With r²SCAN, we obtain for the (110) surface of Pt5Ni4Cu (space group P4/mmm) (7.6 Å film) a surface energy of 2.20 J/m2. Calculations on a (0 0 1)-oriented Hg3ZrSe2Br6 surface (space group P21/c, monoclinic) (d_slab = 6.8 Å) with MACE-MPA-0 (machine-learned potential) yield a surface energy of 0.18 J/m2. Calculations on a (1 0 0)-oriented CdSnWO6 surface (space group P42nm, tetragonal) (d_slab = 7.3 Å) with r²SCAN yield a surface energy of 0.99 J/m2. With r²SCAN+rVV10, we obtain for a (10-10)-oriented ScAl2 surface (space group P63/mmc, hexagonal) (d_slab = 4.6 Å) a surface energy of 1.50 J/m2. With r²SCAN, we obtain for the (11-20) surface of CaScB4 (space group P6/mmm) (6.3 Å film) a surface energy of 2.12 J/m2. With r²SCAN, we obtain for the (100) surface of NiS2 (space group Pnnm) (9.0 Å film) a surface energy of 0.64 J/m2. With HSE06, we obtain for a (10-10)-oriented Sc3As2S surface (space group P-3m1, trigonal) (d_slab = 16.3 Å) (remark: doubtful: it includes the strain energy of another functional's geometry) a surface energy of 1.93 J/m2. Calculations on a (1 1 0)-oriented Pd3CuGa2 surface (space group P4/mmm, tetragonal) (d_slab = 8.8 Å) with PET-OMat-S (machine-learned potential) yield a surface energy of 0.91 J/m2. With PBEsol, we obtain for a (1 0 1)-oriented V3Cr2Ru surface (space group P4/mmm, tetragonal) (d_slab = 8.3 Å) a surface energy of 3.48 J/m2. With PBEsol, we obtain for a (1 1 0)-oriented Sc3Rh2Al surface (space group P4/mmm, tetragonal) (d_slab = 4.6 Å) a surface energy of 1.54 J/m2. Calculations on a (1 0 0)-oriented Ti2Ag surface (space group I4/mmm, tetragonal) (d_slab = 7.3 Å) with BEEF-vdW (remark: doubtful: it includes the strain energy of another functional's geometry) yield a surface energy of 1.86 J/m2. Calculations on a (1 0 0)-oriented Rh2In2Sn surface (space group P4/mbm, tetragonal) (d_slab = 10.6 Å) with HSE06 (remark: doubtful: it includes the strain energy of another functional's geometry) yield a surface energy of 1.32 J/m2. Calculations on the (10-10) surface of Sr6ZnBi2 (space group P-62m) (7.6 Å film) with PBEsol yield a surface energy of 0.47 J/m2. Calculations on a (10-10)-oriented Ti2CSb surface (space group P63/mmc, hexagonal) (d_slab = 11.1 Å) with PBEsol (remark: doubtful: the cell isn't fully relaxed) yield a surface energy of 2.33 J/m2. Calculations on a (11-20)-oriented TiNb3CN3 surface (space group R3m, rhombohedral) (d_slab = 7.7 Å) with PBEsol yield a surface energy of 2.78 J/m2. With HSE06, we obtain for a (1 0 0)-oriented Pt8Al surface (space group I4/mmm, tetragonal) (d_slab = 12.4 Å) (remark: doubtful: it includes the strain energy of another functional's geometry) a surface energy of 2.21 J/m2.